Relaxed structures from a DFT study of these cases:
- the reaction Mn* + Cl* + CH3COOH(g) → Mn(CH3COO)* + HCl(g) at a top Mn atom (originally bonded to 5 Cl) on MnCl2(10-14)
- the reaction Mn(CH3COO)* + Cl* → Mn vacancy + MnCl(CH3COO)(g) at a top Mn atom (originally bonded to 5 Cl) on MnCl2(10-14)
- the reaction Mn* + 2 Cl* → Mn vacancy + MnCl2(g) at a top Mn atom (originally bonded to 5 Cl) on MnCl2(10-14)
- the reaction Mn* + 2 Cl* + CH3COOH(g) → Mn vacancy + MnCl(CH3COO)(g) + HCl(g) at a top Mn atom (originally bonded to 5 Cl) on MnCl2(10-14)
- the etch reaction MnCl2(s) + CH3COOH(g) → MnCl(CH3COO)(g) + HCl(g) of bulk MnCl2 (R-3m)
- a top Mn atom (originally bonded to 5 Cl) carrying 1 CH3COO (the surface has 1 Cl fewer) on MnCl2(10-14)

They can include metastable forms and reference structures, such as a clean host or a free molecule. Learned potentials proposed many of the starting structures, and made any amorphous part.

A slab (2 C, 47 Cl, 3 H, 24 Mn and 2 O atoms, net moment 120 μB), relaxed in r2SCAN+rVV10 with the first 18 atoms held:
78
Lattice="13.1473 0 0 5.2802 12.0403 0 0 0 27.5" pbc="T T F"
Cl 13.055 0.14 6
Cl 2.979 2.147 6
Cl 6.051 4.154 6
Cl 9.121 6.161 6
Cl 12.193 8.168 6
Cl 15.264 10.174 6
Cl 8.175 0.903 6.336
Cl 11.246 2.909 6.336
Cl 14.317 4.916 6.336
Cl 4.241 6.923 6.336
Cl 7.312 8.93 6.336
Cl 10.383 10.937 6.336
Mn 10.707 0.38 6.488
Mn 13.779 2.386 6.488
Mn 3.703 4.393 6.488
Mn 6.774 6.4 6.488
Mn 9.845 8.407 6.488
Mn 12.916 10.414 6.488
Mn 8.008 1.149 8.827
Mn 11.103 3.138 8.828
Mn 14.178 5.137 8.831
Mn 4.1 7.133 8.83
Mn 7.161 9.18 8.837
Cl 10.514 0.661 8.917
Cl 5.527 1.579 8.935
Cl 13.613 2.659 8.927
Cl 8.626 3.589 8.874
Cl 3.53 4.648 8.93
Cl 11.703 5.583 8.872
Cl 6.602 6.681 8.922
Cl 14.769 7.579 8.868
Cl 9.662 8.698 8.929
Cl 4.677 9.581 8.859
Cl 12.713 10.704 8.928
Mn 10.213 11.18 8.858
Cl 7.756 11.616 8.949
Cl 13.015 0.115 11.251
Cl 9.155 6.176 11.335
Cl 12.205 8.168 11.335
Cl 15.242 10.16 11.318
Cl 7.99 1.241 11.38
Cl 11.051 3.241 11.388
Mn 8.572 3.687 11.432
Cl 6.083 4.187 11.368
Cl 14.117 5.235 11.395
Mn 11.648 5.681 11.429
Cl 4.027 7.233 11.39
Mn 14.702 7.677 11.424
Cl 7.074 9.235 11.403
Mn 4.602 9.677 11.412
Mn 5.506 1.678 11.504
Cl 10.134 11.274 11.474
Cl 3.001 2.11 11.593
Mn 7.651 11.692 11.574
Mn 12.813 0.408 13.65
O 7.022 11.705 13.617
Mn 5.97 4.466 13.813
Mn 9.006 6.446 13.77
Mn 12.066 8.434 13.772
Mn 15.058 10.462 13.75
Cl 8.511 3.958 13.936
Cl 11.52 5.925 13.938
Cl 14.554 7.909 13.925
Cl 4.383 9.9 13.911
Cl 5.613 1.986 13.963
Mn 2.97 2.448 14.056
Cl 10.495 0.678 14.209
Cl 9.714 8.708 14.243
Cl 13.677 2.534 14.332
Cl 6.674 6.724 14.317
Cl 12.735 10.685 14.308
Cl 3.648 4.702 14.443
C 7.632 11.744 14.766
O 3.074 0.664 15.089
H 7.129 9.713 15.233
C 7.365 10.645 15.74
H 6.493 10.938 16.336
H 8.209 10.53 16.415

A slab (2 C, 47 Cl, 3 H, 24 Mn and 2 O atoms, net moment 120 μB), relaxed in r2SCAN+rVV10 with the first 18 atoms held:
78
Lattice="13.1473 0 0 5.2802 12.0403 0 0 0 27.5" pbc="T T F"
Cl 13.055 0.14 6
Cl 2.979 2.147 6
Cl 6.051 4.154 6
Cl 9.121 6.161 6
Cl 12.193 8.168 6
Cl 15.264 10.174 6
Cl 8.175 0.903 6.336
Cl 11.246 2.909 6.336
Cl 14.317 4.916 6.336
Cl 4.241 6.923 6.336
Cl 7.312 8.93 6.336
Cl 10.383 10.937 6.336
Mn 10.707 0.38 6.488
Mn 13.779 2.386 6.488
Mn 3.703 4.393 6.488
Mn 6.774 6.4 6.488
Mn 9.845 8.407 6.488
Mn 12.916 10.414 6.488
Mn 8.03 1.125 8.83
Mn 11.099 3.129 8.829
Mn 14.166 5.155 8.83
Mn 4.079 7.175 8.837
Mn 7.148 9.18 8.838
Mn 10.224 11.174 8.832
Cl 10.534 0.644 8.929
Cl 5.558 1.573 8.875
Cl 13.599 2.659 8.927
Cl 8.62 3.574 8.863
Cl 3.52 4.682 8.923
Cl 11.685 5.573 8.874
Cl 6.583 6.695 8.925
Cl 14.753 7.607 8.894
Cl 9.654 8.692 8.923
Cl 4.67 9.621 8.92
Cl 12.737 10.688 8.926
Cl 7.742 11.619 8.895
Cl 3.019 2.142 11.336
Cl 12.181 8.129 11.334
Cl 7.98 1.233 11.393
Mn 5.507 1.655 11.436
Cl 11.022 3.222 11.392
Mn 8.548 3.683 11.412
Cl 6.058 4.156 11.351
Cl 14.109 5.241 11.386
Mn 11.632 5.656 11.434
Cl 9.119 6.154 11.351
Cl 4.012 7.256 11.402
Cl 7.098 9.273 11.403
Cl 10.172 11.259 11.385
Cl 13.065 0.156 11.519
Mn 14.689 7.692 11.462
Mn 4.605 9.717 11.492
Cl 15.243 10.175 11.5
Mn 7.694 11.71 11.463
Mn 2.862 2.471 13.765
Mn 5.897 4.422 13.792
Mn 8.936 6.406 13.792
Mn 11.943 8.405 13.764
Cl 5.376 1.912 13.935
Cl 8.425 3.874 13.932
Cl 11.45 5.877 13.933
Mn 13.118 0.344 14.017
Cl 14.476 7.806 13.998
Cl 4.486 9.881 13.951
Mn 15.039 10.233 13.99
Cl 7.696 11.943 13.999
Cl 13.676 2.734 14.083
Cl 12.624 10.652 14.082
Cl 3.571 4.7 14.319
Cl 6.606 6.655 14.315
Cl 9.618 8.644 14.324
O 15.314 11.466 15.522
O 11.96 0.557 15.614
C 10.855 0.188 16.1
H 10.474 1.81 17.406
C 10.496 0.721 17.456
H 9.534 0.341 17.785
H 11.277 0.451 18.167

A slab (2 C, 47 Cl, 3 H, 24 Mn and 2 O atoms, net moment 120 μB), relaxed in r2SCAN+rVV10 with the first 18 atoms held:
78
Lattice="13.1473 0 0 5.2802 12.0403 0 0 0 27.5" pbc="T T F"
Cl 13.055 0.14 6
Cl 2.979 2.147 6
Cl 6.051 4.154 6
Cl 9.121 6.161 6
Cl 12.193 8.168 6
Cl 15.264 10.174 6
Cl 8.175 0.903 6.336
Cl 11.246 2.909 6.336
Cl 14.317 4.916 6.336
Cl 4.241 6.923 6.336
Cl 7.312 8.93 6.336
Cl 10.383 10.937 6.336
Mn 10.707 0.38 6.488
Mn 13.779 2.386 6.488
Mn 3.703 4.393 6.488
Mn 6.774 6.4 6.488
Mn 9.845 8.407 6.488
Mn 12.916 10.414 6.488
Mn 8.005 1.139 8.841
Mn 11.086 3.144 8.824
Mn 14.165 5.16 8.821
Mn 4.09 7.169 8.839
Mn 7.153 9.152 8.826
Mn 10.247 11.165 8.829
Cl 10.522 0.665 8.93
Cl 5.534 1.576 8.923
Cl 13.592 2.668 8.928
Cl 8.598 3.581 8.892
Cl 3.517 4.674 8.929
Cl 11.681 5.59 8.889
Cl 6.581 6.658 8.919
Cl 14.764 7.613 8.883
Cl 9.67 8.672 8.919
Cl 4.681 9.612 8.924
Cl 12.758 10.691 8.919
Cl 7.772 11.584 8.935
Cl 7.95 1.232 11.422
Cl 11.002 3.23 11.379
Cl 6.009 4.127 11.425
Cl 14.12 5.271 11.368
Mn 11.635 5.67 11.445
Cl 9.115 6.147 11.396
Cl 4.026 7.26 11.418
Mn 14.711 7.715 11.442
Cl 12.205 8.167 11.396
Cl 7.087 9.138 11.359
Cl 15.297 10.202 11.412
Cl 10.289 11.217 11.366
Cl 13.17 0.135 11.497
Mn 5.462 1.633 11.522
Cl 2.948 2.047 11.473
Mn 8.523 3.67 11.452
Mn 4.656 9.705 11.526
Mn 7.795 11.568 11.507
O 8.045 11.104 13.505
Mn 12.786 0.784 13.839
Mn 8.965 6.378 13.838
Mn 12.084 8.395 13.839
Mn 15.14 10.455 13.849
Mn 2.585 2.547 13.855
Mn 5.846 4.38 13.863
Cl 11.491 5.871 13.931
Cl 5.207 1.867 14.015
Cl 13.379 3.101 13.993
Cl 8.383 3.861 13.966
Cl 14.593 7.901 13.957
Cl 4.502 10.02 14.014
Cl 10.476 0.709 14.388
Cl 3.511 4.697 14.398
Cl 6.617 6.634 14.359
Cl 12.787 10.65 14.368
O 1.682 0.695 14.542
Cl 9.765 8.569 14.467
C 7.558 11.576 14.541
H 7.363 9.791 15.669
C 7.638 10.832 15.832
H 8.678 10.837 16.165
H 7.008 11.293 16.589

A molecule (2 C, 1 Cl, 3 H, 1 Mn and 2 O atoms, net moment 5 μB), relaxed in r2SCAN+rVV10:
9
pbc="F F F"
Mn 0.163 -1.119 -1.964
Cl 0.327 -2.21 -3.844
O -0.791 -0.889 -0.148
C -0.009 0.085 0.107
C -0.115 0.813 1.404
O 0.867 0.409 -0.759
H -1.159 1.049 1.607
H 0.224 0.15 2.202
H 0.493 1.712 1.396
